DFT results

According to r2SCAN, the Ba 3d photoelectron line of Ba₃Si₂B₆O₁₆ (P-1) (reference: barium, in space group 229) has a binding energy from the valence band top of 778.19 eV, a binding energy shift of -2.31 eV, an initial state part of the shift of -4.71 eV and a screening part of the shift of 2.41 eV.